IrO2 in P42/mnm, (100) surface, 9.0 Å film by vdW-DF-cx → work function φ 6.37 eV
1T-SnSe2 in P-3m1, sheet, 3 layers by PBE+D3(BJ) → m_e* 0.45 m_e
BiSc2N3 in Immm, (010) surface, 9.6 Å film by HSE06 → electron affinity (EA) 1.67 eV
tetragonal Heusler FeRh₂Sb, (100) face, 6.1 Å thick layer by PBE → average nearest-neighbor distance ⟨d_NN⟩ 2.650 angstrom, separation of the film's two opposite outermost atomic planes 4.524 angstrom, minimum distance between any two atoms 2.606 angstrom
stishovite (silica) in P4₂/mnm, (100) face, 6.4 Å thick layer by LDA → E_vac − E_VBM 9.21 eV; vs lab value: SiO2 (amorphous): ionisation energy = 9.4 eV
orthorhombic BaF2 in Pnma, (010) surface, 8.2 Å film by HSE06@PBE → E_vac − E_VBM 8.62 eV
chromium(III) oxychloride (CrOCl) in Pmmn by HSEsol → net spin moment 1.00 μB/atom
beta-gallium(III) oxide in C2/m, (001) face, 11.4 Å thick layer by HSE06@PBE → calculated electronic band gap 2.62 eV; vs lab value: bulk Ga2O3 (β, C2/m): optical gap = 4.7 eV (single crystal, (001) face, UV transmission)
Hf₃NbO₈ in I4̄2m, neutral vacant O site (10-fold site), 24-atom supercell, referenced to the pure elements by PBE (remark: doubtful) → E_form 5.55 eV
Cr3Si-type trimolybdenum silicide, neutral O interstitial defect, 32-atom simulation cell by PBEsol → greatest distance moved by any host atom 0.444 angstrom
TiVO₄ in Cmmm by PBEsol → average DOS within approximately ±0.2 eV of the Fermi level 0.461 states/eV per atom, near-E_F spin polarization 97.37 %, largest atomic spin magnetic moment 0.735 μB
LiCuGa₂S₄ in I4̄2m, neutral Cu antisite on the Li site, 32-atom simulation cell by PBEsol → mean outward relaxation of the nearest neighbours around the defect -0.076 angstrom, greatest distance moved by any host atom 0.079 angstrom
PdNiSi2 in Pmc21 by PBE → mean atomic volume 13.6 A^3/atom
ordered K₀.₆Na₀.₄Cl in Immm, (100) face, 8.3 Å thick layer by PBEsol → E_vac − E_VBM 5.89 eV
Al2AsSb in R3m by HSE06@PBE → calculated widest DOS gap near the Fermi level E_F 1.072 eV, calculated E_LUMO − E_HOMO 1.072 eV
ordered Rb₀.₅Na₀.₅H in P4/mmm, Sr dopant on a Rb site, substituted fraction x = 1/8 by RPBE → calculated widest DOS gap near the Fermi level E_F 2.151 eV, calculated E_LUMO − E_HOMO 0.000 eV
HfSSe in C2/m, 2D slab, 5 layers thick by HSE06@PBE → electron affinity (EA) 4.81 eV
NaTlGeF6 in F-43m by PBEsol → lowest zone-center optical phonon frequency (negative if imaginary) 54.35 cm^-1
ordered ZnS₀.₅Se₀.₅ in R3m, (112̄0) face, 7.8 Å thick layer by PBE → E_vac − E_VBM 5.83 eV
B₄PN₃ in Pm3̄m by GFN1-xTB (tight binding) → mean atomic volume 7.0 A^3/atom
HfSeTe in P3m1, 2D slab, 3 layers thick by LDA → average DOS within approximately ±0.2 eV of the Fermi level 0.229 states/eV per atom
TaWMo in P3m1, (112̄0) face, 6.8 Å thick layer by MACE-MPA-0 (machine-learned potential) → γ_surf 3.01 J/m^2
polar orthorhombic hafnia in Pca2₁, neutral H interstitial defect, O-rich environment, 24 atoms per supercell by PBEsol → E_form 2.63 eV
ordered Sn₁.₅Ge₁.₅P₄ in P6̄ by MACE-MPA-0 (machine-learned potential) → mean atomic volume 27.6 A^3/atom